Computed values

- bare Cu(111), reaction CoCp(CO)2 → Co(C5H5)(CO)* + CO* (CoCp(CO)2 = dicarbonyl(cyclopentadienyl)cobalt) at a full inhibitor layer of acetylacetone (enol) (bound by Hacac → C5H7O2* + ½ H2; 2.7 per nm²), less one molecule per cell,, 1.48 nm² cell, gas at 10 Pa: transition-state theory on rev-vdW-DF2//r2SCAN+rVV10 (remark: not checked against measurements; an unconfirmed saddle; the inhibitors move aside, over an unknown barrier; the product can fall back, so it assumes a further step that takes 1 s; with estimated vibrations) base-10 logarithm of the per-site net rate in s⁻¹ at 150 °C, assuming no competing reactions -2.4, base-10 logarithm of the per-site net rate in s⁻¹ at 250 °C, assuming no competing reactions -4.5, base-10 logarithm of the per-site net rate in s⁻¹ at 350 °C, assuming no competing reactions -5.8
- amorphous HfO2 with 6.7 OH per nm², trichloro(cyclopentadienyl)hafnium adsorbed on a full inhibitor layer of acetic acid (bound by AcOH + OH* → C2H3O2* + H2O; 6.7 per nm²), less one molecule per cell,, 1.19 nm² cell: transition-state theory on rev-vdW-DF2//r2SCAN+rVV10 (remark: not checked against measurements; one patch of a glass that a learned potential made; with estimated vibrations) Arrhenius desorption activation energy of the intact molecule at 250 °C 0.99 eV, 150 °C rate constant for desorption as the intact molecule, as log10(k/s⁻¹) 6.9, 250 °C rate constant for desorption as the intact molecule, as log10(k/s⁻¹) 9.2, 350 °C rate constant for desorption as the intact molecule, as log10(k/s⁻¹) 10.7